r2SCAN+rVV10 run on isolated Mn adatom on Pt(111) under 3% biaxial compressive strain finished: adatom–Pt bond length (shortest) at the most stable site = 2.51 angstrom, elevation above the unadsorbed surface's outermost atom at the energetically lowest site = 2.02 angstrom, net atomic charge from Bader analysis at the most stable site = 0.95 e, absolute Hirshfeld spin moment of the adatom at its most stable site = 4.62 μ_B, ΔE_hcp-fcc = -0.005 eV